DFT results

- tetragonal Cl4CuSr (space group I4/mcm): HSE06 (remark: not the ground state) largest spin moment on one atom 0.651 μB